Computed values

formula & case & functional & remark & binding energy (positive if bound) relative to interstitial H 3.0 Å into the diamond (Fermi level at the VBM of diamond) [eV] & binding energy (positive if bound) relative to interstitial H 3.0 Å into the diamond (Fermi level at mid-gap of diamond) [eV] & binding energy (positive if bound) relative to interstitial H 3.0 Å into the diamond (Fermi level at the CBM of diamond) [eV] \\
\hline
C dangling bond (backed by three C) with added H near the interface of SiO2 on diamond(111) & 0.9 Å into the diamond from interface 2 & HSE & one site in one model; a lower structure may be missing; not checked against measurements & 5.69 & 7.19 & 3.71 \\